## amorphous AlF3, reaction Al(acac)3* → Al vacancy + Al(acac)3(g) at a top Al atom (originally bonded to 5 F), 1.39 nm² cell
rev-vdW-DF2//r²SCAN+rVV10 results
remark: not checked against measurements; a state may be metastable; crowded by its periodic images; one site of one small amorphous model
E_des of the etch product: 2.81 eV

## SnF4(001), reaction Sn(CH3)3* + F* → Sn vacancy + SnF(CH3)3(g) at a top Sn atom (originally bonded to 6 F), 1.65 nm² cell
r²SCAN+rVV10 results
remark: not checked against measurements; a state may be metastable
E_des of the etch product: 2.54 eV

## a-Al2O3 with 7.2 F/nm², reaction Al(C2H5)3* → Al vacancy + Al(C2H5)3(g) at a top Al atom (originally bonded to 2 O and 2 F), 1.11 nm^2 surface supercell
rev-vdW-DF2//r²SCAN+rVV10 results
remark: not checked against measurements; a state may be metastable; one patch of a glass that a learned potential made; the surface is metastable, as it has a lower form
E_des of the etch product: 1.28 eV

## clean β-Ga2O3(010), reaction GaCl3(NH3)2* + 3 H* (on O) → Ga vacancy holding 3 H + GaCl3(NH3)2(g) at a top Ga atom (originally bonded to 3 O), 1.37 nm^2 surface supercell
RPBE//r²SCAN+rVV10 results
remark: not checked against measurements; a state may be metastable; the surface is metastable, as it has a lower form
E_des of the etch product: 1.24 eV

## a-HfO2 with 6.7 F/nm², reaction HfCl3* + F* → Hf vacancy + HfFCl3(g) at a top Hf atom (originally bonded to 5 F and 1 O), 1.19 nm^2 surface supercell
ωB97M-V//r²SCAN+rVV10 results
remark: not checked against measurements; a state may be metastable; one patch of a glass that a learned potential made; the surface is metastable, as it has a lower form
E_des of the etch product: 4.43 eV

## bare wurtzite ZnO(10-10), reaction ZnCl2(NH3)2* + 2 H* (on O) → Zn vacancy holding 2 H + ZnCl2(NH3)2(g) at a top Zn atom (originally bonded to 3 O), 1.34 nm² cell
r²SCAN+rVV10 results
remark: not checked against measurements; a state may be metastable
E_des of the etch product: 3.72 eV

## a-HfF4, reaction Hf(HCOO)2* + 2 F* → Hf vacancy + HfF2(HCOO)2(g) at a top Hf atom (originally bonded to 6 F), 1.39 nm^2 surface supercell
ωB97M-V//r²SCAN+rVV10 results
remark: not checked against measurements; one site of one small amorphous model
E_des of the etch product: 3.80 eV

## (100) surface of AgCl, reaction Ag(CF3COO)* → Ag vacancy + Ag(CF3COO)(g) at a top Ag atom (originally bonded to 4 Cl), 1.81 nm^2 surface supercell
rev-vdW-DF2//r²SCAN+rVV10 results
remark: not checked against measurements; the whole slab distorted, so it may not be the real surface
E_des of the etch product: 2.32 eV

## (10-14) surface of MnCl2, reaction Mn(PMe3)2* + 2 Cl* → Mn vacancy + MnCl2(PMe3)2(g) at a top Mn atom (originally bonded to 5 Cl), 1.58 nm^2 surface supercell
HSE06-D3(BJ)//r²SCAN+rVV10 results
remark: not checked against measurements; a state may be metastable
E_des of the etch product: 2.80 eV

## β-ZrF4(100) with one added ZrF4 unit, reaction Zr(OCH3)* + 3 F* → ZrF3(OCH3)(g) at the added Zr atom (originally bonded to 6 F), 1.54 nm² cell
RPBE//r²SCAN+rVV10 results
remark: not checked against measurements; a state may be metastable
E_des of the etch product: -0.27 eV

## (100) crystal plane of beta-phase ZrF4, as a surface, reaction Zr(py)2* + 4 F* → Zr vacancy + ZrF4(py)2(g) (py = pyridine) at a top Zr atom (originally bonded to 6 F), 1.54 nm^2 surface supercell
HSE06-D3(BJ)//r²SCAN+rVV10 results
remark: not checked against measurements; a state may be metastable
E_des of the etch product: 3.72 eV

## a-GaF3, reaction Ga(CH3)2* + F* → Ga vacancy + GaF(CH3)2(g) at a top Ga atom (originally bonded to 5 F), 1.39 nm^2 surface supercell
r²SCAN+rVV10 results
remark: not checked against measurements; a state may be metastable; one site of one small amorphous model
E_des of the etch product: 2.37 eV

## (0001) surface of LaF3, reaction La(Me2amd)2* + F* → La vacancy + LaF(Me2amd)2(g) (Me2amd = N,N'-dimethylacetamidinate) at a top La atom (originally bonded to 9 F), 1.33 nm^2 surface supercell
rev-vdW-DF2//r²SCAN+rVV10 results
remark: not checked against measurements; a state may be metastable
E_des of the etch product: 4.59 eV

## fluorinated (-111) surface of monoclinic ZrO2 with 18.0 F atoms per nm², reaction Zr(HCOO)3* + F* → Zr vacancy + ZrF(HCOO)3(g) at a top Zr atom (originally bonded to already come out onto the surface, 6.4 Å from its site, and has 6 F), rebuilt surface, 1.33 nm² simulation cell
ωB97M-V//r²SCAN+rVV10 results
remark: not checked against measurements; includes a rearrangement of the surface; the surface has many rebuilt forms, and lower ones may exist; the surface is metastable, as it has a lower form
E_des of the etch product: 3.95 eV

## NiCl2(10-14), reaction Ni(HCOO)* + Cl* → Ni vacancy + NiCl(HCOO)(g) at a top Ni atom (originally bonded to 5 Cl), 1.44 nm² cell
HSE06-D3(BJ)//r²SCAN+rVV10 results
remark: not checked against measurements
E_des of the etch product: 3.05 eV

## bare bixbyite Y2O3(111), reaction YCl3(py)* + 3 H* (on O) → Y vacancy holding 3 H + YCl3(py)(g) (py = pyridine) at a top Y atom (originally bonded to 5 O), 1.94 nm² cell
HSE06-D3(BJ)//r²SCAN+rVV10 results
remark: not checked against measurements; a state may be metastable
E_des of the etch product: 5.68 eV

## MgF2(110), reaction Mg* + 2 F* → Mg vacancy + MgF2(g) at a top Mg atom (originally bonded to 5 F), 1.58 nm² cell
HSE06-D3(BJ)//r²SCAN+rVV10 results
remark: not checked against measurements
E_des of the etch product: 5.95 eV

## ScF3(100) (6-fold coordinated site), reaction Sc(CH3)3* → Sc vacancy + Sc(CH3)3(g) at a top Sc atom (originally bonded to 6 F), 1.62 nm^2 surface supercell
RPBE//r²SCAN+rVV10 results
remark: not checked against measurements; includes a rearrangement of the surface; the vacancy's form may be peculiar to r2SCAN+rVV10
E_des of the etch product: 2.86 eV